yttrium oxide nitrate hydroxide (P2₁) | r2SCAN | bulk over shear modulus: 1.94 | longitudinal sound speed: 5.77 km/s | transverse sound speed: 3.19 km/s | mean sound speed: 3.55 km/s | Debye temperature: 489 K | minimum lattice thermal conductivity: 1.4 W/(m K)
RbPuO₃ (Pm3̄m) | r2SCAN | energy above hull: 41 meV/atom | cohesive energy: 5.26 eV/atom | density: 7.95 g/cm³